Computed values

Compound, System, Theory, Remark, Energy (enthalpy) with respect to AbC AcB stacking [meV per unit cell], Interlayer distance between facing atomic planes [Å]
stack of two oppositely oriented SnS2 monolayers halfway between the AbC AcB and AbC BaC arrangements, "under a vertical pressure of 8 GPa, sites lettered from the bottom, anions in capitals", r²SCAN+rVV10, not checked against measurements, 84.48, 2.525
stack of two oppositely oriented HfS2 monolayers halfway between the AbC AcB and AbC BaC arrangements, "under a vertical pressure of 8 GPa, sites lettered from the bottom, anions in capitals", optB86b-vdW, not checked against measurements; sensitive to the choice of valence shells, 54.06, 2.564